Calculated properties

Task: estimate the r2SCAN+rVV10, averaged at 300 K result for trigonal F6 Rb2 Ti1 (space group P$\bar{3}$m1, no. 164).
Answer: average hole effective mass 16.12 m₀

Task: estimate the r2SCAN result for SmIr2Si2 (space group I4/mmm).
Answer: cell volume per atom 16.8 A^3/atom

Task: estimate the r2SCAN+rVV10 result for LiTi2S4 (space group P3m1).
Answer: total magnetic moment per atom 0.00 Bohr magnetons per atom

Q: What does r2SCAN give for PuNi3-type YIr$_3$?
A: The cell volume per atom is 17.5 A^3/atom.